Relaxed structures from a DFT study of Ca on La's site next to F on O's site in LaAlO3 (R-3c)

They can include metastable forms and reference structures, such as a clean host or a free molecule. Learned potentials proposed many of the starting structures, and made any amorphous part.

A periodic cell (Al32CaFLa31O95, charge +1, net moment 1 μB), relaxed in HSE06:
160
Lattice="0 0 -13.0697 0 -12.3752 4.3566 -10.7172 6.1876 4.3566" pbc="T T T"
Al -0.024 -0.034 -13.037
O -1.341 -0.648 -11.852
Al -0.006 -6.166 -10.89
Al -2.681 -1.455 -10.832
O -1.36 -2.472 -9.944
O -4.02 2.205 -9.884
La -2.68 -4.654 -9.763
La -5.374 0.025 -9.798
O -2.684 -0.11 -9.587
Al -2.68 -7.728 -8.707
Al -0.005 -3.091 -8.722
Al -8.037 1.55 -8.712
O -0.022 -10.706 -7.803
O -2.676 -6.066 -7.776
O -5.341 -1.418 -7.814
O -0.012 -1.418 -7.814
O -8.046 3.221 -7.796
La -2.681 -10.808 -7.609
La -5.372 -6.183 -7.609
La -2.68 -1.555 -7.588
La -8.035 -1.546 -7.618
La -10.664 3.095 -7.627
O -4.022 -8.372 -7.535
O -1.34 -8.377 -7.536
O -6.694 -3.735 -7.524
O -4.015 -3.738 -7.546
O -1.346 -3.733 -7.544
O -9.382 0.907 -7.535
O -6.701 0.902 -7.535
O -4.025 0.92 -7.523
Al -5.356 -9.274 -6.532
Al -0.005 -9.274 -6.532
Al -2.68 -4.635 -6.531
Al -5.359 0.005 -6.537
O -1.339 -10.176 -5.529
O -6.75 -5.543 -5.513
O -4.035 -5.529 -5.534
O -1.325 -5.524 -5.532
O -9.376 -0.892 -5.533
O -6.692 -0.91 -5.537
O -4.021 -0.901 -5.538
O -1.337 -0.907 -5.539
O -9.377 3.747 -5.536
O -6.695 3.754 -5.534
La -2.68 -7.716 -5.447
La -10.696 -3.051 -5.436
La -5.358 -3.093 -5.447
La -0.001 -3.093 -5.448
La -8.031 1.558 -5.445
O -5.366 -7.846 -5.273
O -0.003 -7.846 -5.273
O -8.056 -3.218 -5.266
O -2.684 -3.213 -5.279
O -10.707 1.428 -5.266
O -5.375 1.419 -5.261
Al -8.034 -1.544 -4.355
Al -5.363 3.097 -4.353
Al -2.68 -10.813 -4.345
Al -5.366 -6.186 -4.348
Al -2.68 -1.546 -4.345
O -2.676 0.143 -3.469
O -2.676 -9.149 -3.44
O -5.356 -4.518 -3.432
O -8.017 0.128 -3.434
La -5.359 -9.276 -3.26
La -0.002 -9.276 -3.26
La -8.03 -4.635 -3.255
La -2.68 -4.628 -3.268
La -10.707 0.005 -3.253
La -5.343 -0.041 -3.289
La -0.019 -0.042 -3.29
La -8.043 4.641 -3.262
O -1.338 -11.461 -3.168
O -9.368 -6.823 -3.187
O -6.697 -6.831 -3.168
O -4.02 -6.834 -3.172
O -1.342 -6.828 -3.17
O -9.381 -2.185 -3.179
O -6.699 -2.199 -3.178
O -4.023 -2.191 -3.184
O -1.34 -2.197 -3.184
O -9.385 2.447 -3.169
O -6.714 2.489 -3.184
Al -0.002 -12.371 -2.181
Al -8.034 -7.726 -2.176
Al -2.68 -7.743 -2.175
Al -5.339 -3.085 -2.165
Al -0.022 -3.085 -2.165
Al -8.016 1.561 -2.184
O -4.017 -8.655 -1.172
O -1.342 -8.65 -1.17
O -9.376 -3.982 -1.18
O -6.695 -3.994 -1.176
O -4.007 -3.998 -1.159
O -1.351 -4.004 -1.161
Ca -2.68 -1.609 -1.23
O -9.327 0.639 -1.158
O -6.586 0.681 -1.213
O -9.383 5.283 -1.179
La -2.68 -10.822 -1.113
La -10.704 -6.162 -1.084
La -5.374 -6.183 -1.102
La -8.025 -1.539 -1.101
O -3.905 0.612 -1.142
O -1.451 0.619 -1.14
O -8.046 -6.303 -0.916
O -2.684 -6.347 -0.9
O -5.374 -1.669 -0.906
O -8.029 2.97 -0.91
Al -2.681 -4.722 -0.057
Al -8.041 -4.638 0.001
Al -10.712 0.002 0.009
Al -5.336 -0.034 0.032
Al -8.043 4.644 0.001
F -2.677 -2.909 0.847
O -5.327 -7.591 0.918
O -0.026 -7.591 0.918
O -8.025 -2.966 0.918
O -10.714 1.67 0.925
O -5.331 1.669 0.91
La -2.68 -7.751 1.117
La -5.413 -3.092 1.087
La -8.048 1.552 1.102
O -4.041 -9.943 1.205
O -1.32 -9.939 1.208
O -9.379 -5.28 1.179
O -6.698 -5.286 1.176
O -4.001 -5.214 1.192
O -1.362 -5.219 1.191
O -4.023 -0.654 1.217
O -9.382 -0.648 1.187
O -6.712 -0.631 1.171
O -9.381 3.994 1.179
Al -2.681 -10.803 2.141
Al -5.355 -6.166 2.18
Al -8.043 -1.539 2.181
O -3.999 -2.477 3.125
O -6.7 -7.085 3.179
O -4.015 -7.059 3.184
O -1.343 -7.064 3.183
O -9.381 -2.438 3.178
O -6.699 -2.436 3.179
O -9.381 2.198 3.182
O -6.7 2.2 3.176
La -5.381 -9.239 3.277
La -8.046 -4.629 3.268
La -10.703 0.004 3.254
La -8.052 4.649 3.255
O -2.684 -9.387 3.43
O -5.378 -4.76 3.447
O -8.039 -0.115 3.44
O -10.71 -4.769 3.452
O -10.711 4.518 3.451
Al -5.355 -3.091 4.348
Al -10.715 -3.091 4.36
O -8.053 -6.059 5.28
O -6.699 -8.378 5.533
O -9.365 -3.704 5.527
Al -8.061 -4.626 6.529
O -9.49 -5.511 7.499

A periodic cell (Al32CaFLa31O95), relaxed in HSE06:
160
Lattice="0 0 -13.0697 0 -12.3752 4.3566 -10.7172 6.1876 4.3566" pbc="T T T"
O -1.345 -0.649 -11.863
Al -0.004 -6.177 -10.889
Al -2.678 -1.463 -10.834
O -1.354 -2.483 -9.955
O -4.013 2.187 -9.897
La -2.678 -4.661 -9.768
O -2.678 -0.124 -9.58
Al -2.678 -7.738 -8.709
Al -0.005 -3.095 -8.721
Al -8.035 1.547 -8.712
O 0.001 -10.708 -7.793
O -2.678 -6.071 -7.783
O -5.333 -1.418 -7.816
O -0.024 -1.418 -7.816
O -8.047 3.218 -7.795
La -5.365 -6.195 -7.611
La -8.037 -1.554 -7.612
La -2.678 -1.556 -7.578
La -10.663 3.102 -7.634
La -5.355 3.091 -7.617
O -4.025 -8.378 -7.541
O -1.342 -8.384 -7.533
O -6.701 -3.726 -7.531
O -4.017 -3.74 -7.537
O -1.348 -3.735 -7.545
O -9.384 0.907 -7.536
O -6.702 0.899 -7.529
O -4.025 0.923 -7.521
Al -5.353 -9.282 -6.533
Al -0.003 -9.282 -6.532
Al -8.039 -4.637 -6.532
Al -2.678 -4.64 -6.527
Al -5.356 0.003 -6.53
O -1.334 -10.193 -5.532
La -2.678 -7.724 -5.454
O -6.692 -5.54 -5.537
O -4.014 -5.538 -5.528
O -1.332 -5.533 -5.537
O -9.373 -0.905 -5.544
O -6.693 -0.915 -5.544
O -4.013 -0.899 -5.535
O -1.334 -0.905 -5.527
O -9.374 3.738 -5.53
O -6.693 3.744 -5.537
La -10.715 -3.097 -5.445
La -5.359 -3.088 -5.439
La -8.031 1.55 -5.444
O -5.348 -7.857 -5.269
O -0.008 -7.857 -5.269
O -8.037 -3.22 -5.263
O -2.678 -3.212 -5.276
O -10.703 1.416 -5.258
O -5.372 1.415 -5.256
Al -5.353 -6.185 -4.352
Al -0.003 -6.185 -4.352
Al -8.035 -1.547 -4.357
Al -5.356 3.092 -4.355
Al -2.678 -10.819 -4.348
Al -2.678 -1.548 -4.331
O -2.678 -9.146 -3.454
O -5.357 -4.516 -3.433
O 0 -4.516 -3.433
O -8.037 0.128 -3.444
O -2.678 0.127 -3.442
La -0.002 -9.285 -3.26
La -8.037 -4.643 -3.262
La -2.678 -4.612 -3.254
La -10.709 -0.008 -3.255
La -8.037 4.634 -3.256
O -1.341 -11.458 -3.156
O -9.381 -6.834 -3.168
O -6.703 -6.831 -3.18
O -4.022 -6.829 -3.164
O -1.344 -6.823 -3.172
O -9.382 -2.188 -3.178
O -6.701 -2.193 -3.173
O -4.024 -2.194 -3.18
O -1.342 -2.199 -3.171
La -5.338 -0.019 -3.24
La -0.018 -0.019 -3.24
O -9.382 2.456 -3.167
O -6.704 2.47 -3.173
Al 0 -12.373 -2.174
Al -8.035 -7.731 -2.175
Al -2.678 -7.742 -2.181
Al -5.335 -3.083 -2.163
Al -0.021 -3.083 -2.163
Al -2.678 1.529 -2.166
Al -8.035 1.551 -2.175
O -4.014 -8.658 -1.184
O -1.333 -8.652 -1.191
O -9.372 -3.99 -1.178
O -6.692 -3.999 -1.172
O -4.012 -4.018 -1.161
O -1.335 -4.023 -1.153
Ca -2.678 -1.452 -1.209
O -9.372 0.643 -1.173
O -4.014 0.647 -1.168
O -6.692 0.651 -1.181
O -1.332 0.653 -1.176
O -9.371 5.278 -1.195
La -2.678 -10.826 -1.087
La -10.702 -6.168 -1.095
La -5.372 -6.182 -1.105
La -8.029 -1.535 -1.1
La -10.715 3.1 -1.082
La -5.359 3.09 -1.088
O -2.678 -6.354 -0.895
O -8.036 -6.311 -0.912
O -5.383 -1.673 -0.907
O -8.036 2.967 -0.907
Al -2.678 -4.722 -0.056
Al 0 -9.283 0.002
Al -8.038 -4.641 0.001
Al -5.336 -0.014 -0.002
Al -0.02 -0.014 -0.002
Al -8.039 4.64 0
F -2.679 -2.906 0.831
O -5.334 -7.591 0.907
O -0.023 -7.592 0.907
O -8.027 -2.969 0.918
O -5.357 1.666 0.92
La -2.678 -7.775 1.114
La -5.411 -3.085 1.079
La -8.037 1.545 1.095
La -2.678 1.528 1.069
O -4.022 -9.929 1.187
O -1.344 -9.924 1.179
O -9.381 -5.283 1.177
O -6.699 -5.286 1.185
O -4.003 -5.212 1.194
O -1.363 -5.218 1.202
O -4.021 -0.655 1.215
O -9.38 -0.649 1.184
O -6.702 -0.641 1.18
O -9.382 3.999 1.175
Al -5.352 -6.177 2.18
Al -8.038 -1.544 2.182
O -3.993 -2.488 3.123
O -6.691 -7.098 3.177
O -4.009 -7.077 3.173
O -1.338 -7.082 3.181
O -9.371 -2.449 3.184
O -6.691 -2.444 3.175
O -9.372 2.194 3.177
O -6.692 2.193 3.186
La -8.043 -4.637 3.269
La -10.702 0.005 3.252
La -5.371 0.02 3.262
O -2.678 -9.399 3.437
O -8.037 -0.123 3.444
O -10.69 4.515 3.45
O -10.701 -4.773 3.457
O -5.37 -4.771 3.455
Al -5.352 -3.095 4.349
O -8.037 -6.059 5.27
O -6.701 -8.381 5.543
O -9.379 -3.723 5.548
O -9.372 -5.542 7.54
La -8.044 -7.722 7.613

A periodic cell (Al32CaFLa31O95, charge +1, net moment 1 μB), relaxed in DD-r2SCAN (22.6% exact exchange):
160
Lattice="0 0 -13.0462 0 -12.3347 4.3487 -10.6821 6.1673 4.3487" pbc="T T T"
O -1.358 -0.683 -11.91
Al -2.677 -1.457 -10.83
O -1.353 -2.442 -9.932
O -4.012 2.207 -9.857
La -2.675 -4.648 -9.747
O -2.653 -0.088 -9.623
Al -0.004 -3.084 -8.717
Al -10.676 6.121 -8.662
O -0.032 -10.704 -7.754
O -5.34 -1.443 -7.771
O -0.03 -1.441 -7.776
O -8.035 3.181 -7.755
O -2.686 -6.074 -7.737
La -2.69 -10.776 -7.597
O -1.34 -3.761 -7.56
O -4 -3.745 -7.55
La -2.675 -1.55 -7.586
O -9.35 0.86 -7.55
La -10.635 3.078 -7.63
La -5.343 3.084 -7.611
O -4.004 -8.387 -7.544
O -1.332 -8.37 -7.546
O -6.667 -3.767 -7.534
O -6.676 0.88 -7.543
O -4.005 0.87 -7.537
Al -0.007 -9.249 -6.525
Al -2.678 -4.624 -6.524
Al -5.343 -0.001 -6.528
Al -0.004 -0.002 -6.535
O -1.342 -10.107 -5.502
O -6.744 -5.517 -5.487
O -4.036 -5.477 -5.513
O -1.34 -5.499 -5.508
O -9.353 -0.875 -5.51
O -6.68 -0.874 -5.515
O -4.011 -0.888 -5.517
O -1.338 -0.873 -5.515
La -2.677 1.536 -5.459
O -6.683 3.748 -5.51
O -9.353 3.767 -5.514
La -2.675 -7.699 -5.437
La -5.343 -3.084 -5.438
La -0.002 -3.096 -5.442
La -10.656 -3.029 -5.424
La -8.007 1.543 -5.436
O -5.337 -7.802 -5.304
O -8.019 -3.186 -5.296
O -2.661 -3.183 -5.307
O -10.663 1.444 -5.298
O -5.34 1.434 -5.291
Al -8.007 -1.54 -4.35
Al -5.346 3.083 -4.354
Al -2.672 -10.784 -4.343
Al -5.352 -6.17 -4.346
Al -0.001 -6.17 -4.346
Al -2.673 -1.546 -4.339
O -2.684 -9.151 -3.403
O -5.357 -4.532 -3.394
O -0.023 -4.533 -3.394
O -8.013 0.099 -3.4
O -2.678 0.112 -3.427
La -0.005 -9.248 -3.261
La -8.002 -4.615 -3.252
La -2.672 -4.612 -3.268
La -0.005 -0.057 -3.315
La -10.675 0.005 -3.253
La -5.323 -0.03 -3.263
La -8.014 4.621 -3.265
O -1.331 -11.446 -3.186
O -6.669 -6.853 -3.186
O -1.329 -6.857 -3.184
O -9.333 -6.822 -3.196
O -4 -6.828 -3.194
O -9.347 -2.22 -3.197
O -6.675 -2.21 -3.194
O -4.007 -2.227 -3.203
O -1.335 -2.208 -3.195
O -9.349 2.422 -3.191
O -6.68 2.429 -3.2
Al -8.008 -7.708 -2.176
Al -2.676 -7.723 -2.176
Al -5.326 -3.079 -2.168
Al -0.026 -3.078 -2.165
Al -7.996 1.548 -2.183
Al -2.703 1.555 -2.212
O -4.018 -8.587 -1.164
O -9.354 -3.96 -1.162
O -6.681 -3.947 -1.158
Ca -2.726 -1.616 -1.219
O -6.612 0.681 -1.186
O -9.36 5.278 -1.166
O -1.355 -8.617 -1.14
La -5.358 -6.17 -1.103
La -10.672 -6.147 -1.082
O -3.999 -3.965 -1.142
O -1.353 -3.952 -1.135
La -8.003 -1.531 -1.097
O -3.89 0.627 -1.124
O -1.37 0.649 -1.149
O -9.327 0.678 -1.148
O -8.005 -6.263 -0.953
O -10.674 -1.634 -0.954
O -5.338 -1.644 -0.95
O -7.994 2.982 -0.953
O -2.664 -6.302 -0.942
Al -2.673 -4.706 -0.062
Al -8.015 -4.627 -0.004
Al -5.302 -0.027 0.003
Al -8.015 4.619 -0.009
O -5.329 -7.593 0.941
O -0.042 -7.599 0.949
O -8.016 -2.987 0.948
F -2.688 -2.939 0.883
O -5.33 1.635 0.938
La -2.672 -7.726 1.103
O -9.346 -5.307 1.149
La -5.396 -3.075 1.074
O -6.682 -0.674 1.141
La -8.015 1.538 1.083
O -9.346 3.934 1.145
O -1.303 -9.965 1.205
O -4.015 -9.917 1.166
O -6.673 -5.287 1.153
O -3.984 -5.24 1.167
O -1.355 -5.226 1.168
O -9.345 -0.663 1.157
O -4.019 -0.687 1.202
Al -5.34 -6.153 2.17
Al -0.008 -6.15 2.17
Al -8.017 -1.538 2.17
O -3.986 -2.444 3.142
O -6.684 -7.033 3.186
O -4.009 -7.034 3.188
O -1.347 -7.012 3.192
O -9.362 -2.395 3.184
O -6.682 -2.419 3.186
La -10.668 -0.003 3.245
O -9.355 2.196 3.184
O -6.684 2.224 3.183
La -8.019 4.615 3.241
La -5.359 -9.232 3.264
La -8.018 -4.621 3.257
La -5.36 0.011 3.256
O -2.662 -9.348 3.391
O -10.665 -4.732 3.403
O -5.347 -4.728 3.405
O -7.998 -0.098 3.394
O -10.643 4.522 3.405
Al -5.338 -3.088 4.337
Al -8.012 1.538 4.342
Al -2.674 -7.711 4.35
Al -10.68 -3.09 4.352
O -8.042 -6.072 5.299
La -5.355 -6.166 5.441
La -8.007 -1.542 5.433
O -6.673 -8.374 5.499
O -9.325 -3.713 5.49
Al -5.341 -9.249 6.519
Al -8.035 -4.614 6.51
O -9.475 -5.453 7.497

A periodic cell (Al32CaFLa31O95), relaxed in DD-r2SCAN (22.6% exact exchange):
160
Lattice="0 0 -13.0462 0 -12.3347 4.3487 -10.6821 6.1673 4.3487" pbc="T T T"
O -1.333 -0.688 -11.859
Al -5.337 3.081 -10.871
Al -2.671 -1.462 -10.822
O -1.362 -2.459 -9.911
O -4.012 2.2 -9.854
La -2.671 -4.652 -9.747
O -2.67 -0.101 -9.604
Al -0.006 -3.087 -8.707
O -5.319 -1.438 -7.772
O -0.025 -1.438 -7.772
O -8.022 3.183 -7.75
O -0.005 -10.7 -7.748
O -2.672 -6.074 -7.741
La -8.012 -1.547 -7.604
La -2.671 -1.548 -7.572
La -10.634 3.096 -7.627
La -5.339 3.081 -7.608
O -4.003 -8.384 -7.538
O -1.329 -8.376 -7.546
O -1.336 -3.756 -7.541
O -6.671 -3.747 -7.53
O -3.997 -3.748 -7.549
O -9.346 0.872 -7.535
O -6.672 0.876 -7.543
O -4.003 0.884 -7.521
Al -0.005 -9.254 -6.523
Al -2.671 -4.626 -6.516
Al -5.34 0.001 -6.521
Al -0.003 0.001 -6.521
O -1.342 -10.128 -5.513
O -6.682 -5.502 -5.502
O -4.013 -5.49 -5.51
O -1.34 -5.497 -5.502
O -9.354 -0.883 -5.51
O -6.683 -0.88 -5.525
O -4.011 -0.88 -5.503
O -1.342 -0.872 -5.511
O -9.356 3.757 -5.513
O -6.683 3.75 -5.503
La -2.671 -7.704 -5.441
La -5.343 -3.081 -5.428
La 0 -3.081 -5.428
La -8.007 1.541 -5.433
La -2.671 1.541 -5.433
O -5.333 -7.809 -5.294
O -0.007 -7.809 -5.294
O -8.011 -3.187 -5.29
O -2.67 -3.18 -5.298
O -10.669 1.433 -5.282
O -5.353 1.434 -5.283
Al -8.01 -1.543 -4.351
Al -2.671 -10.785 -4.342
Al -5.337 -6.166 -4.346
Al -0.006 -6.166 -4.345
Al -2.671 -1.543 -4.325
Al -5.34 3.082 -4.349
O -2.672 -9.142 -3.414
O -5.339 -4.526 -3.394
O -0.006 -4.526 -3.394
O -8.014 0.103 -3.406
O -2.672 0.105 -3.409
La -0.004 -9.253 -3.259
La -8.012 -4.626 -3.261
La -2.671 -4.594 -3.252
La -10.676 -0.006 -3.253
La -8.012 4.62 -3.255
O -1.329 -11.443 -3.181
O -9.342 -6.832 -3.191
O -6.672 -6.841 -3.185
O -4 -6.828 -3.187
O -1.331 -6.836 -3.179
O -9.343 -2.215 -3.185
O -6.671 -2.207 -3.196
O -4.002 -2.217 -3.184
O -1.33 -2.21 -3.193
La -5.322 -0.017 -3.239
La -0.02 -0.017 -3.239
O -9.343 2.427 -3.189
O -6.673 2.428 -3.18
Al -8.011 -7.707 -2.173
Al -2.671 -7.717 -2.179
Al -5.319 -3.072 -2.161
Al -0.024 -3.072 -2.161
Al -8.01 1.545 -2.173
Al -2.671 1.521 -2.165
O -4.013 -8.596 -1.172
O -1.34 -8.603 -1.164
O -9.353 -3.96 -1.153
O -6.682 -3.955 -1.162
Ca -2.672 -1.46 -1.197
O -9.353 0.673 -1.161
O -6.681 0.668 -1.155
O -4.013 0.675 -1.16
O -1.341 0.666 -1.152
O -9.352 5.28 -1.168
La -10.669 -6.153 -1.093
La -5.355 -6.165 -1.101
O -4.009 -3.978 -1.131
O -1.344 -3.971 -1.139
La -8.006 -1.533 -1.097
La -5.343 3.077 -1.086
O -8.011 -6.267 -0.946
O -2.67 -6.304 -0.931
O -5.365 -1.644 -0.942
O -8.011 2.981 -0.941
Al -2.671 -4.701 -0.057
Al -0.002 -9.253 0
Al -8.014 -4.627 -0.001
Al -5.319 -0.016 -0.005
Al -0.024 -0.016 -0.006
Al -8.015 4.624 -0.002
O -5.32 -7.59 0.936
O -0.025 -7.59 0.936
O -8.005 -2.984 0.947
F -2.672 -2.931 0.874
O -5.339 1.634 0.95
La -2.671 -7.744 1.105
La -5.391 -3.072 1.07
La -8.012 1.542 1.087
La -2.671 1.522 1.062
O -4.001 -9.915 1.158
O -1.331 -9.922 1.166
O -9.342 -5.299 1.162
O -6.669 -5.289 1.155
O -3.981 -5.229 1.182
O -1.351 -5.222 1.175
O -9.342 -0.666 1.156
O -6.672 -0.672 1.166
O -3.998 -0.681 1.179
O -9.344 3.953 1.161
Al -5.337 -6.157 2.175
Al -0.006 -6.157 2.175
Al -8.014 -1.54 2.176
O -3.991 -2.452 3.127
O -6.681 -7.043 3.18
O -4.007 -7.037 3.192
O -1.345 -7.03 3.184
O -9.352 -2.41 3.187
O -6.679 -2.418 3.192
La -10.669 0.003 3.248
O -9.353 2.205 3.194
O -6.682 2.215 3.188
La 0 -9.258 3.263
La -8.018 -4.626 3.264
La -5.355 0.014 3.256
O -2.67 -9.348 3.398
O -10.67 -4.733 3.414
O -5.354 -4.734 3.416
O -8.011 -0.1 3.403
O -10.657 4.523 3.407
Al -5.337 -3.087 4.339
Al -8.011 1.541 4.348
Al -2.671 -7.715 4.352
O -8.013 -6.065 5.292
La -5.349 -6.174 5.444
O -6.671 -8.375 5.505
O -9.341 -3.732 5.51
Al -8.015 -4.622 6.524
O -9.354 -5.492 7.535
La -8.019 -7.701 7.6

A periodic cell (Al32CaFLa31O95), relaxed in r2SCAN:
160
Lattice="0 0 -13.1111 0 -12.3986 4.3704 -10.7375 6.1993 4.3704" pbc="T T T"
O -1.345 -0.677 -11.913
Al -2.685 -1.468 -10.874
Al -5.365 3.097 -10.926
O -1.365 -2.477 -9.971
O -4.028 2.204 -9.913
La -2.685 -4.674 -9.798
O -2.684 -0.11 -9.637
Al -0.006 -3.103 -8.75
O -0.005 -10.746 -7.799
O -2.686 -6.097 -7.791
O -5.346 -1.437 -7.823
O -0.026 -1.437 -7.823
O -8.063 3.209 -7.801
La -10.69 3.11 -7.663
O -4.028 -8.415 -7.573
O -1.34 -8.413 -7.574
La -5.377 -6.206 -7.639
O -6.71 -3.755 -7.564
O -4.021 -3.761 -7.577
O -1.347 -3.763 -7.576
La -8.054 -1.555 -7.641
La -2.685 -1.557 -7.608
O -9.398 0.888 -7.569
O -6.711 0.887 -7.57
O -4.028 0.902 -7.555
La -5.367 3.097 -7.645
Al -0.005 -9.301 -6.555
Al -5.368 0.001 -6.553
Al -0.002 0.001 -6.553
Al -2.685 -4.65 -6.549
O -6.713 -0.897 -5.556
O -1.344 -10.192 -5.544
La -2.685 -7.743 -5.469
O -6.712 -5.538 -5.54
O -4.03 -5.53 -5.541
O -1.343 -5.532 -5.54
La -5.371 -3.097 -5.456
La 0 -3.097 -5.456
O -9.398 -0.895 -5.548
O -4.028 -0.891 -5.54
O -1.344 -0.889 -5.541
La -2.685 1.55 -5.461
La -8.049 1.55 -5.462
O -9.4 3.764 -5.543
O -6.714 3.763 -5.54
O -5.361 -7.858 -5.308
O -0.008 -7.858 -5.308
O -8.053 -3.213 -5.303
O -2.684 -3.205 -5.312
O -10.725 1.432 -5.297
O -5.382 1.432 -5.297
Al -2.685 -10.841 -4.364
Al -5.365 -6.198 -4.367
Al -0.006 -6.198 -4.367
Al -8.052 -1.551 -4.372
Al -5.368 3.097 -4.37
Al -2.685 -1.551 -4.346
O -2.686 -9.18 -3.444
O -5.367 -4.54 -3.424
O -0.005 -4.54 -3.424
O -8.055 0.112 -3.436
O -2.686 0.114 -3.437
La -0.003 -9.302 -3.274
La -8.054 -4.651 -3.276
La -2.685 -4.62 -3.268
La -10.731 -0.007 -3.269
La -5.35 -0.017 -3.255
La -0.02 -0.018 -3.254
La -8.054 4.644 -3.271
O -1.34 -11.495 -3.185
O -9.395 -6.861 -3.197
O -6.711 -6.865 -3.198
O -4.025 -6.856 -3.192
O -1.342 -6.859 -3.191
O -9.396 -2.214 -3.197
O -6.709 -2.211 -3.201
O -4.026 -2.215 -3.195
O -1.343 -2.213 -3.196
O -9.396 2.447 -3.195
O -6.712 2.453 -3.192
Al -2.685 -7.757 -2.189
Al -8.053 -7.747 -2.184
Al -5.346 -3.089 -2.171
Al -0.025 -3.089 -2.171
Al -2.685 1.529 -2.176
Al -8.052 1.553 -2.184
O -4.03 -8.653 -1.181
O -1.343 -8.656 -1.18
O -9.397 -3.987 -1.169
O -6.712 -3.987 -1.171
Ca -2.687 -1.464 -1.207
O -9.398 0.664 -1.171
O -6.711 0.663 -1.171
O -4.028 0.663 -1.169
O -1.345 0.66 -1.168
O -9.396 5.3 -1.185
La -10.725 -6.184 -1.099
La -5.383 -6.197 -1.107
O -4.025 -4.008 -1.148
O -1.346 -4.006 -1.149
La -8.047 -1.541 -1.103
La -5.371 3.094 -1.092
O -8.053 -6.309 -0.938
O -2.684 -6.348 -0.922
O -5.391 -1.663 -0.932
O -8.053 2.987 -0.933
Al -2.685 -4.728 -0.058
Al -0.002 -9.301 0
Al -8.055 -4.651 -0.001
Al -5.347 -0.016 -0.005
Al -0.024 -0.016 -0.005
Al -8.056 4.648 -0.002
O -5.347 -7.621 0.929
O -0.025 -7.621 0.929
O -8.046 -2.991 0.94
F -2.685 -2.933 0.859
O -5.367 1.652 0.942
La -2.685 -7.786 1.112
La -5.418 -3.089 1.077
La -8.054 1.549 1.094
La -2.685 1.53 1.068
O -4.026 -9.96 1.174
O -1.342 -9.963 1.175
O -9.394 -5.314 1.171
O -6.707 -5.309 1.17
O -4.006 -5.244 1.19
O -1.362 -5.242 1.189
O -9.395 -0.663 1.171
O -6.71 -0.664 1.175
O -4.023 -0.675 1.196
O -9.397 3.986 1.17
Al -5.364 -6.189 2.185
Al -0.006 -6.189 2.185
Al -8.055 -1.548 2.186
O -4.008 -2.476 3.139
O -6.711 -7.092 3.192
O -4.024 -7.08 3.197
O -1.348 -7.078 3.196
O -9.396 -2.434 3.2
O -6.71 -2.437 3.198
O -9.397 2.21 3.2
O -6.712 2.215 3.201
La 0.001 -9.305 3.279
La -8.059 -4.649 3.279
La -10.725 0.003 3.263
La -5.383 0.015 3.271
O -2.684 -9.406 3.427
O -10.724 -4.767 3.444
O -5.381 -4.767 3.444
O -8.053 -0.109 3.433
O -10.714 4.536 3.438
Al -2.685 -7.755 4.373
Al -5.364 -3.103 4.361
Al -8.053 1.549 4.37
O -8.054 -6.087 5.305
O -6.71 -8.411 5.542
O -9.394 -3.744 5.547
Al -8.056 -4.647 6.557
La -8.061 -7.74 7.638
O -9.399 -5.534 7.569
